First-principles data

bare Ru(0001), reaction C4H10N* + H2 → BuNH2 + H* at a full inhibitor layer of butylamine (bound by BuNH2 → C4H10N* + ½ H2; 2.5 per nm²), 1.57 nm² cell | r2SCAN+rVV10 (remark: this method missed its lab check on layers' densities and losses; a lower path may exist) | transition-state energy (relative to the separated reactants) 0.20 eV | largest barrier from a minimum on the path itself 0.64 eV
bare copper(111), reaction [C3H7O]* + HfCp(NMe2)3 → NMe2* + [C3H7O]Hf(C5H5)(NMe2)2 (HfCp(NMe2)3 = (cyclopentadienyl)tris(dimethylamido)hafnium) at a full inhibitor layer of isopropanol (bound by iPrOH → C3H7O* + ½ H2; 3.4 per nm²), 1.48 nm² cell, gas at 10 Pa | transition-state theory on r2SCAN+rVV10 (remark: not checked against measurements; an unconfirmed saddle; with estimated vibrations) | log10 of the net rate per site in s⁻¹, ignoring competing reactions (150 °C) -16.3 | log10 of the net rate per site in s⁻¹, ignoring competing reactions (250 °C) -13.7 | log10 of the net rate per site in s⁻¹, ignoring competing reactions (350 °C) -11.8
bare W(110), reaction MoO2(acac)2 → MoO(acac)2* + O* (MoO2(acac)2 = bis(acetylacetonato)dioxomolybdenum) at a full inhibitor layer of acetic acid (bound by AcOH → C2H3O2* + ½ H2; 7.4 per nm²), less one molecule per cell,, 1.48 nm² cell, gas at 10 Pa | transition-state theory on rev-vdW-DF2//r2SCAN+rVV10 (remark: not checked against measurements; from a constrained structure, not a true saddle; its electronic state is in doubt; the inhibitors move aside, over an unknown barrier; the product can fall back, so it assumes a further step that takes 1 s; with estimated vibrations) | log10 of the net rate per site in s⁻¹, ignoring competing reactions (150 °C) -19.0 | log10 of the net rate per site in s⁻¹, ignoring competing reactions (250 °C) -16.5 | log10 of the net rate per site in s⁻¹, ignoring competing reactions (350 °C) -14.7
amorphous SiO2 with 4.1×10¹⁴ OH/cm², reaction [C4H9O3P]H* + Ru(EtCp)(dmpd) → [C4H9O3P]Ru(EtCp)* + Hdmpd (Ru(EtCp)(dmpd) = (2,4-dimethylpentadienyl)(ethylcyclopentadienyl)ruthenium) at a full inhibitor layer of butylphosphonic acid (bound by BuPO3H2 + OH* → PC4H10O3* + H2O; 3.4 per nm²), 1.45 nm² cell, gas at 10 Pa | transition-state theory on optB88-vdW//r2SCAN+rVV10 (remark: not checked against measurements; a higher saddle may lie on the way; an unconfirmed saddle; one patch of a glass that a learned potential made; the slab has a lower form; with estimated vibrations) | log10 of the reaction probability per collision (250 °C) -10.0
amorphous MoO3 with 4.1 OH per nm² (a model of molybdenum's native oxide), carrying the product of O-H* + Ru(EtCp)2 → O-Ru(EtCp)* + EtCpH, H2 adsorbed, 1.46 nm² cell, gas at 10 Pa | transition-state theory on rev-vdW-DF2//r2SCAN+rVV10 (remark: not checked against measurements; one patch of a glass that a learned potential made; the reference surface relaxed to a lower form) | log10 of the equilibrium fractional coverage by the intact molecule, ignoring reactions (250 °C) -7.3
amorphous HfO2 with 6.7×10¹⁴ OH/cm², reaction O-[C3H9Si]* + GaCl3 → O-GaCl2* + [C3H9Si]Cl at a full inhibitor layer of (dimethylamino)trimethylsilane (bound by SiMe3(NMe2) + H* → SiC3H9* + C2H7N; 2.5 per nm²), 1.19 nm² cell, gas at 10 Pa | transition-state theory on optB88-vdW//r2SCAN+rVV10 (remark: not checked against measurements; one patch of a glass that a learned potential made; with estimated vibrations) | log10 of the rate constant of the reaction from the adsorbed state in s⁻¹ (250 °C) -5.3
amorphous Al2O3 with 7.2×10¹⁴ OH/cm², MoO2Cl2 adsorbed on a full inhibitor layer of trimethoxy(phenyl)silane (bound by SiPh(OMe)3 + H* → SiC8H11O2* + CH4O; 1.8 per nm²), 1.11 nm² cell | ωB97M-V//r2SCAN+rVV10 (remark: not checked against measurements; one patch of a glass that a learned potential made; the slab has a lower form) | molecular adsorption energy (negative if bound) -0.88 eV
amorphous Si3N4 with surface densities of 4.3 NH2 and 4.3 NH per nm², reaction [C8H17O3P]H* + Ru(EtCp)2 → [C8H17O3P]Ru(EtCp)* + EtCpH (Ru(EtCp)2 = bis(ethylcyclopentadienyl)ruthenium) at a full inhibitor layer of octylphosphonic acid (bound by OctPO3H2 + NH2* → PC8H18O3* + NH3; 4.3 per nm²), less one molecule per cell,, 1.16 nm² cell | optB88-vdW//r2SCAN+rVV10 (remark: not checked against measurements; its edge-sharing tetrahedra may be unusually reactive; one patch of a glass that a learned potential made; the reference layer relaxed to a lower form; the slab has a lower form) | reaction energy (from the separated reactants to the adsorbed products) 0.67 eV